Simulation summary

| Formula | Space group | Case | Theory | Remark | Result |
|---|---|---|---|---|---|
| Zn3Hg2Se3Te2(010) | Cm, #8 | 4.2 Å film | N12-SX | - | computed VBM–CBM gap 2.6 eV |
| BeK2GeCl6 | R3, #146 | - | MACE-MPA-0 (machine-learned potential) | doubtful: it relaxed to a cell whose proportions differ from the given one's by over 8% | average volume per atom 34 Å3/atom |
| Cu3Nb2O8 | P-1 | (010) surface, 14.4 Å film | HSE06 hybrid DFT | not the ground state | electron affinity 2.3 eV |
| Zn6RuCa2(0001) | P-3m1, #164 | 5.8 Å film | r2SCAN meta-GGA | - | E_surf 0.9 J/m^2 |
| SbSe2 | P-3m1, #164 | - | r2SCAN+D3(BJ) | - | average volume per atom 26 Å3/atom |
| VZn2AcN4(100) | I-42m, #121 | 13.4 Å film | r2SCAN meta-GGA | - | E_surf 1.4 J/m^2 |
| Zn3Mg2S4Se(100) | I-4m2, #119 | 3.9 Å film | DFT (PBEsol) | - | electron affinity 3.4 eV |
| ordered InP0.5As0.5(010) | Cm, #8 | 10.6 Å film | DFT (PBEsol) | - | electron affinity 4.2 eV |
| Al2S2Se | I41md, #109 | - | DFT (PBEsol) | - | average electron effective mass 0.35 m_e |
| Sr2TeBr2 | R-3m, #166 | 2D form, 2 layers | optB88-vdW | - | ionisation energy 6.0 eV |
| NbGa2PO8 | P-4, #81 | - | HSE06 hybrid DFT | - | average volume per atom 19 Å3/atom |
| rock-salt stannous telluride | Fm-3m, #225 | W_{Sn}, 1 in 16 | r2SCAN+rVV10 | doubtful | ΔE_sub 3.5 eV |
| AlIn2N3 | P-3m1, #164 | - | r2SCAN+D3(BJ)-ATM | - | computed VBM–CBM gap 1.7 eV |
| Ni2TiHfSiGe | Cm, #8 | - | DFT (PBEsol) | - | mixing energy relative to HfTiNi2Si2 and HfTiNi2Ge2 in the R3m structure -0.667 meV/atom |
| 2H-tungsten(IV) sulfide | - | Ir_{W}, 1 in 8 | rev-vdW-DF2 | - | ΔE_sub 3.9 eV |
| PtNb2(101) | I4/mcm, #140 | 6.0 Å film | HISS | doubtful: it includes the strain energy of another functional's geometry | E_surf 2.7 J/m^2 |